Simulation summary

Compound  Space group  System  Theory  Remark  Result
CaCu4In8  C2/m  neutral indium-site vacancy (site 1 of 4), 26-atom cell  r2SCAN  -  mean outward shift of the defect site's first shell of neighbours -0.041 Å; largest shift of a host atom 0.324 Å
Ca2SnTe3  Immm  -  PBEsol  -  elastic Debye temperature 228.1 K
Ba2Zn3In4Ga  C222  Sn substituting for In (site 2 of 3), 1 in 12  LDA  -  density of states within about 0.4 eV of the Fermi level 0.365 states/eV per atom
Pt3TeSe3S2  Cm  -  vdW-DF-C09  doubtful: it includes the strain energy of another functional's geometry  energy of mixing from Pt3TeS5 and Pt3TeSe5 in the Cm structure 11.55 meV/atom
(10-10) PtAg surface  P-3m1  9.6 Å film  PBEsol  doubtful: the cells may differ in a second way, such as a distortion that only some of them made, so their differences needn't come from the stated change  work function 5.1 eV
(001) NaSO2 surface  P2/c  11.5 Å film  LDA  doubtful: it includes the strain energy of another functional's geometry  surface energy 0.6 J/m²
Pd4In3Al  R3  neutral palladium antisite on the aluminum site, 32-atom cell, from the pure elements  HSE06  doubtful: it includes the strain energy of another functional's geometry  formation energy 1.6 eV
(11-20) CoPdSi4 surface  R-3m  5.8 Å film  GAM  doubtful: the cell's symmetry or starting geometry may have kept it from a lower structure  density of states within about 0.2 eV of the Fermi level 0.520 states/eV per atom
RhPCl2  P3m1  2D form, 1 layer  HSE06+D3  doubtful  ionization energy 7.8 eV
Ti3Nb2C4  C2/m  -  PBEsol+DMFT  -  largest lasting moment of a d shell in the paramagnet 0.095 μB; largest instantaneous moment of a d shell 1.671 μB
rhombohedral barium titanate  R3m  silicon dopant on an oxygen site, 1 in 21  GAM  -  net spin moment of the cell 1.999 μB; largest spin moment on one atom 0.484 μB
SrCaAg  C2/m  (110) surface, 4.0 Å film  LDA  doubtful: it includes the strain energy of another functional's geometry  surface energy 0.9 J/m²
LaB7C  P-6m2  -  r2SCAN  -  density 2.845 g/cm³; mean distance to the nearest neighbour 1.747 Å; lattice constant a 5.715 Å; lattice constant c 4.675 Å; mean distance from C to its 3 nearest neighbours 1.526 Å; mean distance from B to its 3 nearest neighbours 1.671 Å
MgY3O  R-3m  -  r2SCAN+SOC  -  density of states within about 0.4 eV of the Fermi level 0.611 states/eV per atom
Fe5Ge3  P6_3/mcm  aluminum dopant on an iron site (8-fold site), 1 in 20  HSE06  -  substitution energy 0.4 eV
MoPt2Si3  Pmc2_1  neutral native molybdenum interstitial, 24-atom cell, from the pure elements  optB86b-vdW  doubtful: it includes the strain energy of another functional's geometry  formation energy 4.4 eV